Simulation summary

Formula & Space group & System & Functional & Remark & Result \\
\hline
IGZO (InGaZnO$_4$) & No. 10 & nitrogen on the oxygen site, Ga and Zn arranged in rows, Cs-symmetric defect in the -1 charge state & PBEsol at r²SCAN's lattice & - & average N–Ga bond length over 2 bonds to the defect N 1.875 Å \\
OH-terminated amorphous SiO$_2$ (4.1 OH nm⁻²) & - & reaction O-H* + HfCpCl3 → O-HfCl3* + CpH (HfCpCl3 = trichloro(cyclopentadienyl)hafnium) at a full inhibitor layer of acetic acid (bound by AcOH + OH* → C2H3O2* + H2O; 3.4 per nm²), supercell area of 1.45 nm² & optB88-vdW//r²SCAN+rVV10 & not checked against measurements; one patch of a glass that a learned potential made; the slab has a lower form & E$_{TS}$ relative to the separated reactants 1.30 eV; surface reaction barrier starting from the adsorbed state 2.35 eV; ΔE‡ shift of the TS level by the inhibitor (inhibited − uninhibited, best site on each) 1.39 eV; reaction energy with the products still adsorbed, referenced to the separated reactants -0.89 eV; overall energy change of reaction from isolated reactants to isolated products -0.12 eV \\
Ru(C$_2$H$_5$)* → Ru(CH$_3$CH)* + H* on Ru(10$\bar{1}$1) & - & - & r²SCAN+rVV10//rev-vdW-DF2 & this method puts whole depositions too far uphill & reaction energy relative to isolated adsorbed species, without coadsorbate interactions -0.28 eV \\
Ir_5 cluster on β-Si$_3$N$_4$(10$\bar{1}$0) with 4.5 NH$_2$ and 4.5 NH groups per nm² & - & most stable structure located, not reacted with the substrate & DFT-PBEsol & the same calculation in r2SCAN+rVV10 missed its lab check; may include a change of the surface itself; rests on an intact structure that is metastable against reacting with the surface & energy per atom above the bulk-metal reference 3.00 eV; E$_b$/n relative to isolated gas-phase atoms (positive = bound) 5.38 eV; reaction energy for dissociation into adsorbed fragments of 3 and 2 atoms 3.93 eV \\
180° domain wall on (100) in polar orthorhombic (Pca21) HfO$_2$ & - & tetragonal distortion pattern preserved, polar layers aligned, strain perpendicular to the polar axis of 0% along a and +1.5% along b & r²SCAN+rVV10 & not checked against measurements & domain wall energy 241.6 mJ/m²; barrier for rigid one-step wall motion, O staying in its cation tetrahedron 119.6 mJ/m²; field that eliminates the Peierls barrier for rigid wall motion at 0 K, with oxygen retained in its cation tetrahedron 14 MV/cm; difference in polarization between the two sides of the wall, O staying in its cation tetrahedron 103.8 μC/cm2; dilation across the domain wall 3 pm \\
IrAl & No. 221 & isolated 1.91 nm thick (110) slab, number of atomic layers: 9, T: 300 K, transport axis: [001] & RPBE on rescaled r²SCAN geometries & not checked against measurements & ballistic conductance per unit width 11.9 G₀/nm; specific ballistic conductance G$_b$/A 0.478 ×10¹⁵ S/m²; (G$_{bal}$/A)/(G$_{bal}$/A)_bulk 1.39; (σ/τ)/(σ/τ)_bulk at equal constant τ 1.16 \\
Si(100)-(2×1):H,OH with one of each on every dimer and all OH along the same edge of the row & - & C atom (in C4F5; bonded to 2 F and C; 1.1 Å above the adsorbate-free surface's top heavy atom) of reacted hexafluorobutadiene (split into C4F5 (on Si) and F (on Si)), coverage = 0.85/nm2 & HSE06 ΔSCF on r²SCAN+rVV10 geometries & not checked against measurements; other products may be lower; less sure, as electrons probably drifted into a level that the hole pulls down & C 1s XPS chemical shift referenced to the C atom bonded to C and 2 F in the free C$_4$F$_6$ molecule -2.45 eV \\
the transition state of the gas-phase ligand exchange Si(OCH3)4 + AlH3 → SiH(OCH3)3 + AlH2(CH3O) & - & singlet path & ωB97X-D3(BJ) & - & Al···O separation in the nascent bond 1.74 Å; Mayer bond order of the forming Al-O bond 0.90 \\